DFT results

According to HSE06, the H-Sn pair (H_i–Sn_Hf) in monoclinic HfO2 (net spin 1 μB at charge 0 and 0 μB at charge -1, in a metastable form at charge -1) (remark: one charge is never the lowest (negative U); the host also self-traps holes; such barriers missed their lab check, and real ones can be far lower) has a hole capture barrier E_b (classical, CCD, initial charge state q = -1) of 2.00 eV and a Marcus-theory energy barrier to hole capture, initial charge -1 of 1.75 eV.

According to r2SCAN, interstitial F (F_i) in α-quartz SiO2 (P3_221) (net spin 0 μB at charge +1 and 1 μB at charge 0, in a metastable form at charge +1) (remark: the same atoms are lower as another defect; one vibration describes it poorly; one charge would lose its carrier to a band; from an extrapolated curve; such barriers missed their lab check, and real ones can be far lower) has a hole capture barrier E_b (classical, CCD, initial charge state q = 0) of 1.04 eV.

According to DD-r2SCAN, the H-S pair (H_i–S_C) in C (Fd-3m) (net spin 0 μB at charge +1 and 1 μB at charge 0) (remark: from an extrapolated curve; such barriers missed their lab check, and real ones can be far lower) has a classical thermal barrier for electron capture from the 1D configuration-coordinate model, starting charge state +1 of 1.17 eV.

According to HISS, the vacancy-N pair (V_O–N_O) in alpha-Al2O3 (R-3c) (net spin 1 μB at charge +2 and 0 μB at charge +1, in a metastable form at charge +2) (remark: such barriers missed their lab check, and real ones can be far lower) has a hole capture barrier E_b (classical, CCD, initial charge state q = +1) of 0.09 eV and a Marcus-theory energy barrier to hole capture, initial charge +1 of 0.07 eV.

At the HISS level, the vacancy-Ga pair (V_In–Ga_In) in bixbyite In2O3 (on the In site with 6 O neighbours at a mean 2.19 Å and the In site with 6 O neighbours at a mean 2.19 Å, net spin 0 μB at charge -1 and 1 μB at charge -2, in a metastable form at charge -1) (remark: a lower electronic state was found; one charge is never the lowest (negative U); one vibration describes it poorly; such barriers missed their lab check, and real ones can be far lower) shows a classical thermal barrier for electron capture from the 1D configuration-coordinate model, starting charge state -1 of 1.01 eV.

At the HISS level, a vacancy on the Al sublattice (V_Al) in rhombohedral AlLaO3 (R-3c) (net spin 0 μB at charge -1 and 1 μB at charge -2) (remark: one charge is never the lowest (negative U); one vibration describes it poorly; from an extrapolated curve; such barriers missed their lab check, and real ones can be far lower) shows a classical thermal barrier for electron capture from the 1D configuration-coordinate model, starting charge state -1 of 0.11 eV, a nonradiative electron capture barrier in the Marcus approximation, charge state -1 before capture of 0.00 eV and a Marcus-theory energy barrier to hole capture, initial charge -2 of 0.34 eV.

At the r2SCAN level, O-site C (C_O) in baddeleyite (ZrO2) (on the O site with 4 Zr neighbours at a mean 2.21 Å, net spin 1 μB at charge +1 and 0 μB at charge 0, in a metastable form at charge +1) (remark: one charge is never the lowest (negative U); such barriers missed their lab check, and real ones can be far lower) shows a classical thermal barrier for electron capture from the 1D configuration-coordinate model, starting charge state +1 of 0.28 eV and a nonradiative electron capture barrier in the Marcus approximation, charge state +1 before capture of 0.20 eV.

At the r2SCAN level, the Te-Sb pair (Te_Si–Sb_Si) in Si-I (net spin 0 μB at charge +1 and 1 μB at charge 0) (remark: it has rearranged away from the named sites; depends on the cell's size; from an extrapolated curve; such barriers missed their lab check, and real ones can be far lower) shows a classical thermal barrier for electron capture from the 1D configuration-coordinate model, starting charge state +1 of 0.02 eV.

According to DD-r2SCAN, P-site Sn (Sn_P) in zinc blende GaP (net spin 1 μB at charge 0 and 0 μB at charge -1) (remark: from an extrapolated curve; such barriers missed their lab check, and real ones can be far lower) has a classical thermal barrier for electron capture from the 1D configuration-coordinate model, starting charge state 0 of 1.99 eV and a hole capture barrier E_b (classical, CCD, initial charge state q = -1) of 0.34 eV.

At the HISS level, the H-vacancy pair (H_i–V_O) in ZrHfO4 (Pc) (on the O site with 2 Hf + 1 Zr neighbours at a mean 2.11 Å, net spin 0 μB at charge +3 and 1 μB at charge +2) (remark: one charge is never the lowest (negative U); the pair isn't bound at some charges; from an extrapolated curve; such barriers missed their lab check, and real ones can be far lower) shows a classical thermal barrier for electron capture from the 1D configuration-coordinate model, starting charge state +3 of 0.16 eV.

According to r2SCAN, the vacancy-Ge pair (V_N–Ge_Ga) in wurtzite GaN (P6_3mc) (net spin 1 μB at charge +1 and 0 μB at charge 0) (remark: such barriers missed their lab check, and real ones can be far lower) has a classical thermal barrier for electron capture from the 1D configuration-coordinate model, starting charge state +1 of 0.01 eV, a nonradiative electron capture barrier in the Marcus approximation, charge state +1 before capture of 0.01 eV, a hole capture barrier E_b (classical, CCD, initial charge state q = 0) of 0.97 eV and a Marcus-theory energy barrier to hole capture, initial charge 0 of 0.82 eV.

According to HSE06, Cd-site Ni (Ni_Cd) in sphalerite-type CdTe (net spin 2 μB at charge 0 and 1 μB at charge -1) (remark: from an extrapolated curve; such barriers missed their lab check, and real ones can be far lower) has a hole capture barrier E_b (classical, CCD, initial charge state q = -1) of 1.31 eV.

According to HSE06, Mg on Ti's site in rutile TiO2 (P42/mnm) (net spin 0 μB at charge 0 and 1 μB at charge -1, in a metastable form at charge -1) (remark: the same atoms are lower as another defect; one charge is never the lowest (negative U); depends on the cell's size; from an extrapolated curve; such barriers missed their lab check, and real ones can be far lower) has a classical thermal barrier for electron capture from the 1D configuration-coordinate model, starting charge state 0 of 0.07 eV and a nonradiative electron capture barrier in the Marcus approximation, charge state 0 before capture of 0.07 eV.

According to HISS, the P-Ge pair (P_Si–Ge_Si) in β-Si3N4 (net spin 1 μB at charge 0 and 0 μB at charge -1, in a metastable form at charge -1) (remark: one charge is never the lowest (negative U); such barriers missed their lab check, and real ones can be far lower) has a classical thermal barrier for electron capture from the 1D configuration-coordinate model, starting charge state 0 of 0.02 eV, a nonradiative electron capture barrier in the Marcus approximation, charge state 0 before capture of 0.00 eV and a Marcus-theory energy barrier to hole capture, initial charge -1 of 1.85 eV.

At the r2SCAN level, N-site O (O_N) in hexagonal BN (net spin 0 μB at charge +1 and 1 μB at charge 0) (remark: such barriers missed their lab check, and real ones can be far lower) shows a hole capture barrier E_b (classical, CCD, initial charge state q = 0) of 1.35 eV.

According to DD-r2SCAN, interstitial Mo in zinc-blende GaAs (F-43m) (net spin 2 μB at charge +2 and 1 μB at charge +1) (remark: from an extrapolated curve; such barriers missed their lab check, and real ones can be far lower) has a classical thermal barrier for electron capture from the 1D configuration-coordinate model, starting charge state +2 of 1.03 eV and a hole capture barrier E_b (classical, CCD, initial charge state q = +1) of 0.09 eV.

At the HISS level, the vacancy-Ge pair (V_C–Ge_Si) in 4H-SiC (on the hexagonal site of Si and the quasi-cubic site of C, net spin 1 μB at charge +1 and 0 μB at charge 0) (remark: a lower electronic state was found; from an extrapolated curve; such barriers missed their lab check, and real ones can be far lower) shows a classical thermal barrier for electron capture from the 1D configuration-coordinate model, starting charge state +1 of 0.38 eV.

At the HISS level, N-site Cl (Cl_N) in w-AlN (net spin 0 μB at charge +2 and 1 μB at charge +1) (remark: from an extrapolated curve; such barriers missed their lab check, and real ones can be far lower) shows a classical thermal barrier for electron capture from the 1D configuration-coordinate model, starting charge state +2 of 0.00 eV and a nonradiative electron capture barrier in the Marcus approximation, charge state +2 before capture of 0.00 eV.

According to HISS, Mg-site Rh (Rh_Mg) in MgO (Fm-3m) (net spin 1 μB at charge +2 and 0 μB at charge +1) (remark: the carrier changes its orbital on the way; from an extrapolated curve; such barriers missed their lab check, and real ones can be far lower) has a hole capture barrier E_b (classical, CCD, initial charge state q = +1) of 0.00 eV.

According to HSE06, N on O's site in hexagonal La2O3 (P-3m1) (net spin 0 μB at charge +5 and 1 μB at charge +4) (remark: an unsure charge correction; from an extrapolated curve; such barriers missed their lab check, and real ones can be far lower) has a classical thermal barrier for electron capture from the 1D configuration-coordinate model, starting charge state +5 of 1.37 eV.

According to r2SCAN, O-site Se (Se_O) in monoclinic Ga2O3 (on the O site with 4 Ga neighbours at a mean 2.01 Å, net spin 0 μB at charge +6 and 1 μB at charge +5) (remark: it has rearranged away from the named sites; one charge is never the lowest (negative U); an unsure charge correction; the host also self-traps holes; such barriers missed their lab check, and real ones can be far lower) has a hole capture barrier E_b (classical, CCD, initial charge state q = +5) of 0.41 eV.

At the HISS level, Y on Ge's site in α-quartz GeO2 (P3121) (net spin 2 μB at charge +1 and 1 μB at charge 0) (remark: it has rearranged away from the named sites; the same atoms are lower as another defect; the spin is unsure; a real capture probably passes through an excited state; one vibration describes it poorly; from an extrapolated curve; such barriers missed their lab check, and real ones can be far lower) shows a hole capture barrier E_b (classical, CCD, initial charge state q = 0) of 0.04 eV.

At the HISS level, the Sn-Li pair (Sn_In–Li_Zn) in ZnGaInO4 (P2/m) (with its cations ordered, on the In site with 6 O neighbours at a mean 2.19 Å, net spin 2 μB at charge +2 and 1 μB at charge +1) (remark: the pair isn't bound at some charges; from an extrapolated curve; such barriers missed their lab check, and real ones can be far lower) shows a classical thermal barrier for electron capture from the 1D configuration-coordinate model, starting charge state +2 of 0.82 eV, a nonradiative electron capture barrier in the Marcus approximation, charge state +2 before capture of 1.00 eV and a Marcus-theory energy barrier to hole capture, initial charge +1 of 0.14 eV.

According to r2SCAN, Na on In's site in zinc-blende InP (F-43m) (net spin 0 μB at charge 0 and 1 μB at charge -1) (remark: the spin is unsure; one vibration describes it poorly; one charge would lose its carrier to a band; from an extrapolated curve; such barriers missed their lab check, and real ones can be far lower) has a hole capture barrier E_b (classical, CCD, initial charge state q = -1) of 0.47 eV.